Computed values

formula & case & theory & remark & nuclear quadrupole coupling constant C_Q of ⁶⁷Zn [MHz] \\
\hline
amorphous form of InGaZnO4 & Zn atom (bonded to 4 O; 2.36 Å from the defect) at interstitial H (charge -1; as a hydroxyl; nearest metals Zn at 2.4 Å, Ga at 2.4 Å, Zn at 2.7 Å, In at 3.1 Å and In at 3.3 Å) & HSE06 on r²SCAN geometries & such values missed their lab check; a learned potential made the glass; metals trap two of the electrons, and in HSE06 such forms are almost never as stable as charge +1; includes a lasting rearrangement of the glass; the sign means little, as η is near 1 & -22.7 \\